Within rev-vdW-DF2, NiCp(NO) adsorbed on Si-terminated NiSi2(111) precovered with 2.6 N(CH3)2 per nm² (surface cell area 1.15 nm²) is found to have a shortest bond from adsorbate Ni to surface Si of 2.23 Å, a shortest bond from adsorbate N to surface Si of 1.83 Å, a shortest bond from adsorbate N to surface Ni of 2.01 Å, a shortest bond from adsorbate O to surface Si of 1.74 Å, a longest Ni-C bond length within the adsorbate of 2.17 Å and a longest C-C bond length within the adsorbate of 1.44 Å.